{"compound": "HfTi4N5", "space_group": "R-3m", "system": "C substituting for N (site 2 of 3), 1 in 20", "method": "r2SCAN meta-GGA", "density of states within about 0.4 eV of the Fermi energy [states/eV per atom]": 0.378}
{"compound": "rhombohedral antimony(III) selenide", "system": "two-dimensional (2D) nanosheet, 2 layers", "method": "HSE06+D3(BJ)", "remark": "doubtful: the step to a band edge, which was taken from another method's bands, may not hold here", "electron affinity χ [eV]": 4.85, "expt.": "Sb2Se3 (Pnma): electron affinity 4.15 eV"}
{"compound": "Ga3In9Se9Te2S", "space_group": "No. 157", "method": "PBE+D3(BJ)", "remark": "doubtful: the gap is so narrow that the bands may be inverted", "directional harmonic mean hole mass ⟨1/m_h*⟩⁻¹ [m_0]": 0.111}
{"compound": "Hf3ZrSe6Te2", "space_group": "Pm", "system": "neutral Se vacancy (site 1 of 6), 24-atom cell", "method": "PBE+D3(BJ)", "remark": "doubtful: the moment doesn't fit the electron count, so bands are partly filled on this k-mesh", "net spin magnetic moment per cell [μB]": 1.016, "maximum local spin moment [μB]": 0.157}
{"compound": "nickel monosulfide (NiS)", "space_group": "No. 164", "system": "S_Ni×, 36-atom cell, S-rich", "method": "GGA-PBEsol", "remark": "doubtful: it includes the strain energy of another functional's geometry", "defect formation enthalpy ΔH_f [eV]": 1.68}
{"compound": "rutile titania", "space_group": "No. 136", "system": "(110) face, 9.7 Å film", "method": "DFT-LDA", "electron affinity χ [eV]": 6.33, "expt.": "TiO2 (rutile, P42/mnm): electron affinity 3.9 eV (approximate)"}
{"compound": "Al6Sb5P", "space_group": "No. 8", "method": "GGA-PBE", "directional harmonic mean hole mass ⟨1/m_h*⟩⁻¹ [m_0]": 0.196, "Voigt–Reuss–Hill shear modulus [GPa]": 31.00, "Hill-averaged Young's modulus [GPa]": 77.95, "maximum zone-centre vibrational frequency of the computational cell [cm^-1]": 368.6, "formation energy referenced to the F-43m phases of AlP and AlSb [meV atom⁻¹]": 26.71, "VRH Poisson's ratio": 0.257}
{"compound": "NiPtFe2", "space_group": "No. 65", "method": "r2SCAN+rVV10", "density of states within about 0.4 eV of the Fermi energy [states/eV per atom]": 0.625, "spin polarisation near the Fermi level [%]": -56.68, "maximum local spin moment [μB]": 3.110}
{"compound": "Hg2PBr", "space_group": "No. 160", "system": "(11-20) face, 8.6 Å film", "method": "revPBE", "IP [eV]": 5.00}
{"compound": "NiAuLi2O4", "space_group": "No. 119", "system": "(100) face, 10.8 Å film", "method": "PW91", "density of states within about 0.2 eV of the Fermi energy [states/eV per atom]": 0.426}
{"compound": "Ta3B2", "system": "(100) surface slab, about 9 Å thick, with Nb for the outermost Ta", "method": "GGA-PBE", "mean distance to the closest neighbouring atom [Å]": 2.170, "distance between the outermost atomic planes [Å]": 8.088, "substituent–host nearest-neighbor distance in the film [Å]": 2.280}
{"compound": "Ca6SnPbO2", "space_group": "Fm-3m", "method": "DFT-LDA", "maximum zone-centre vibrational frequency of the computational cell [cm^-1]": 365.9, "formation energy referenced to the Pm-3m phases of Ca3PbO and Ca3SnO [meV atom⁻¹]": 0.229}
{"compound": "LiSrSb", "space_group": "Pnma", "system": "Te substituting for Sb, 1 in 8", "method": "r2SCAN meta-GGA", "lattice parameter along the a axis [Å]": 8.023, "lattice parameter b [Å]": 4.844, "length of lattice vector c [Å]": 8.505, "mean dopant–neighbour distance over the 10 closest atoms [Å]": 3.334, "relative change in volume per atom [%]": -0.255}
{"compound": "elemental bismuth (Bi)", "system": "(11-20) surface slab, about 9 Å thick, with Ge for the outermost Bi", "method": "GGA-PBEsol", "electron work function [eV]": 4.38}
{"compound": "Ta4BC", "space_group": "P4/mcc", "method": "GGA-PBE", "density of states within about 0.4 eV of the Fermi energy [states/eV per atom]": 0.445}
{"compound": "B3 zinc(II) oxide", "system": "(110) face, 9.8 Å film", "method": "HSE06@PBE", "theoretical E_g^dir [eV]": 2.696, "expt.": "bulk ZnO (zinc blende, F-43m): band gap 3.27 eV"}
{"compound": "AlCuRu", "space_group": "No. 69", "system": "Ru_Cu×, 24-atom cell", "method": "GGA-PBEsol", "average outward displacement of the defect's nearest neighbors [Å]": 0.011, "max. displacement of host atoms [Å]": 0.058}
{"compound": "rhombohedral BFO", "space_group": "No. 161", "method": "DFT-LDA", "maximum local spin moment [μB]": 3.860, "expt.": "ordered moment 3.8 μB (for Fe, approximate)"}
{"compound": "AgAl", "space_group": "No. 123", "method": "GGA-PBE", "theoretical density [g/cm3]": 6.582, "mean distance to the closest neighbouring atom [Å]": 2.881, "average distance from Ag to its 12 nearest neighbors [Å]": 2.887, "average distance from Al to its 12 nearest neighbors [Å]": 2.887}
{"compound": "AlCd", "space_group": "No. 166", "system": "(10-10) face, 4.3 Å film", "method": "GGA-PBE", "remark": "doubtful: it includes the strain energy of another functional's geometry", "surface energy per unit area [J/m²]": 0.54}
{"compound": "NbTa2Te6", "space_group": "No. 12", "method": "GGA-PBEsol", "closest atom–atom distance [Å]": 2.660}
{"compound": "AlCrNbC", "space_group": "No. 187", "system": "(11-20) face, 7.4 Å film", "method": "GGA-PBEsol", "remark": "doubtful", "net magnetic moment μ [μB per atom]": 0.23}
{"compound": "AlGa2InP4", "space_group": "No. 115", "system": "Ga_In×, 32-atom cell, from the pure elements", "method": "MACE-MPA-0 (machine-learned potential)", "defect formation enthalpy ΔH_f [eV]": -0.40}
{"compound": "TaSiC2", "space_group": "No. 156", "method": "GGA-PBE", "formation energy [eV/atom]": 0.09}